Calculated properties

r2SCAN+rVV10 gives CoRu2Cu (space group P4/mmm) a net spin moment of 0.60 μ_B/atom.

DFT-LDA predicts that TiPtNiZn (space group I-4m2) (under uniaxial strain of -2.25% in the [100] direction) has a V/N of 13.0 Å^3/atom.

r²SCAN gives Cu2OSe (space group I-42d) a V/N of 15.0 Å^3/atom.

GGA-PBEsol predicts that wurtzite CdSe (space group P63mc) (+2.25% shear strain between [1-100] and [0001]) (remark: without LO-TO splitting) has a highest Γ-point phonon frequency of 184 cm^-1.

HSE gives BaZnGa (space group P4/nmm) (remark: doubtful: the average over energy may be far from the value at the Fermi level itself, and can even change the other way) an electronic DOS in a window of about ±0.2 eV centered on the Fermi energy of 0.506 states/eV per atom.

HSE predicts that CaZrN2 (space group R-3m) has a calculated VBM–CBM gap of 1.40 eV.

HSE06+D3(BJ) gives Ga7AlS8 (space group P3m1) (under uniaxial strain of -0.5% in the [11-20] direction) a calculated VBM–CBM gap of 2.00 eV.

MS-PBEl gives CaCu2Si2N (space group I4/mmm) a calculated VBM–CBM gap of 0.00 eV.

r2SCAN+rVV10 predicts that CdSnS2 (space group P4/mmm) has a calculated VBM–CBM gap of 0.00 eV.

GGA-PBEsol gives KNaLiAs (space group R3m) a G_VRH of 11.23 GPa, an aggregate Young's modulus Y (VRH) of 27.49 GPa, an elastic modulus C11 of 48.72 GPa, an elastic modulus C12 of 10.44 GPa, an elastic modulus C13 of 5.17 GPa and an elastic modulus C33 of 22.34 GPa.

HSE predicts that Zr2TaNbO8F2 (space group P2) (ε_biax = +2.25% in the (001) plane) has a unit-cell edge length a of 6.338 Å, a lattice parameter b of 4.215 Å, a lattice constant c of 7.131 Å, a crystallographic density D_x of 5.424 g/cm³, an average nearest-neighbor distance ⟨d_NN⟩ of 1.951 Å and a shortest Zr nearest-neighbour distance of 2.042 Å.

r²SCAN gives CoB2O4 (space group C2/c) (remark: not the ground state) a ΔH_f of -2.15 eV atom⁻¹.